Task: estimate the B1WC result for TiMgN2 (R-3m, no. 166) (cell parameters taken from MgZrN2).
Answer: calculated lowest direct bandgap 2.348 eV

Q: What does DFT (PBEsol) give for In2MnS2Se2 (P1, no. 1)?
A: The speed of sound (shear waves, polycrystal) is 1.802 km s⁻¹ and the Debye temperature from elastic constants is 203.3 K.

Q: What does HSE06 hybrid DFT give for ZnCd2SeSTe (C2, no. 5)?
A: The ω_max(Γ) of the simulation cell is 274.5 1/cm and the mixing enthalpy with respect to Imm2 Cd2ZnS2Te and Imm2 Cd2ZnSe2Te is 0.452 meV/atom.

Q: What does AM05 give for ZnCuZr2 (P4/mmm, no. 123)?
A: The heat of formation is -0.19 eV per atom.